Ge(110)/NiSb interface by DFT (r2SCAN) → interface energy E_int 0.87 J/m²
AlGaN₂(101̄0)/MoNi₄ interface by DFT (r2SCAN) → interface energy E_int 2.03 J/m²
N-terminated diamond(001)/V₂C interface by DFT (r2SCAN) → interface energy E_int 3.17 J/m²
Si(111)/TiSi interface, with segregated Hf by DFT (r2SCAN) → interface energy E_int 0.82 J/m²
4H-SiC(0001)/α-FeSi₂ interface by DFT (r2SCAN) → interface energy E_int 1.28 J/m²
c-BN(110)/TaB₂ interface by DFT (r2SCAN) → interface energy E_int 3.20 J/m²
AlGaSb₂(110)/Ni₃B interface by DFT (r2SCAN) → interface energy E_int 0.74 J/m²
c-BN(110)/NbRh interface by DFT (r2SCAN) → interface energy E_int 3.59 J/m²
AlGaAs₂(001)/YAg interface by DFT (r2SCAN) → interface energy E_int -0.99 J/m²
CdSe(0001̄)/Mg interface by DFT (r2SCAN) → interface energy E_int -1.14 J/m²
diamond(001)/Rh₂Ge interface by DFT (r2SCAN) → interface energy E_int 4.42 J/m²
InAlP₂(001)/HfGe₂ interface by DFT (r2SCAN) → interface energy E_int -0.28 J/m²
ZnS(001)/Ni₄B₃ interface by DFT (r2SCAN) → interface energy E_int 1.58 J/m²
SiGe(001)/Cu₃Se₂ interface by DFT (r2SCAN) → interface energy E_int 0.44 J/m²
Pd3B on 4H-SiC(000-1) by DFT (r2SCAN) → interface energy E_int 1.19 J/m²
InGaAs₂(110)/ScNi₂Ga interface by DFT (r2SCAN) → interface energy E_int 0.22 J/m²
SiGe(001)/Hf₂Pd interface by DFT (r2SCAN) → interface energy E_int 0.29 J/m²
NiSi on Si(001), with segregated As by DFT (r2SCAN) → interface energy E_int 1.31 J/m²
MgCu2 on SiGe(110) by DFT (r2SCAN) → interface energy E_int 0.77 J/m²
3C-SiC(001)/ZrC interface by DFT (r2SCAN) → interface energy E_int 2.76 J/m²
CoSi on BeTe(001) by DFT (r2SCAN) → interface energy E_int 2.04 J/m²
ZnTe(001)/NiGe interface by DFT (r2SCAN) → interface energy E_int 1.17 J/m²
AlN(101̄0)/ScNi interface by DFT (r2SCAN) → interface energy E_int 1.06 J/m²
β-Ga₂O₃(100)/Er₂Pt interface by DFT (r2SCAN) → interface energy E_int -3.90 J/m²